TaPt2 (Immm) | PET-OMat-S (machine-learned potential) | bulk modulus B0: 246 GPa
RuWO4 (I41md) | r2SCAN+D3(BJ) | computed band gap Eg: 0.22 eV
Ba5SnS6 (C2/m) | r²SCAN | mean atomic volume: 31.8 Å3/atom
BaRu2C2 (I4/mmm), on the lattice of BaFe2C2 | GGA-PBEsol | lowest Γ-point phonon frequency excluding acoustic modes (imaginary reported as negative): 102.2 cm⁻¹
NaKInGaF6 (F-43m), +4.5% shear strain between [001] and [110] | GGA-PBEsol (remark: without LO-TO splitting) | ω_max(Γ): 523 cm⁻¹
Ta3W4Ti (Pmm2) | PET-OMAD-S (machine-learned potential) (remark: without LO-TO splitting) | ω_max(Γ): 312 cm⁻¹
ZrNi2Hg3 (P6/mmm) | PET-OMat-S (machine-learned potential) | mean atomic volume: 18.9 Å3/atom
ZrMoC2 (R3m) | mBEEF | computed band gap Eg: 0.00 eV
SrAgIrGe2 (I-4m2) | GGA-PBEsol | density: 9.004 g cm⁻³ | nearest-neighbor distance averaged over all atoms: 2.689 Å | unit-cell parameter a: 4.313 Å | lattice constant c: 10.56 Å | average distance from the Ag site to its 4 nearest neighbors: 2.531 Å
TaMo2 (Cmcm) | HISS (remark: without LO-TO splitting) | ω_max(Γ): 270 cm⁻¹
PtAu5 (Cmmm), -1.2% biaxial strain in the (100) plane | SevenNet-l3i5 (machine-learned potential) (remark: without LO-TO splitting) | ω_max(Γ): 127 cm⁻¹
PbGe2Te3 (Cm), +2% biaxial strain in the (001) plane | LDA | mean atomic volume: 28.4 Å3/atom